At the rev-vdW-DF2 level, Ce substituting for Mo in Mo (Im-3m) (1 in 32) (remark: doubtful) shows a density of states within about 0.4 eV of the Fermi level of 0.690 states/eV per atom.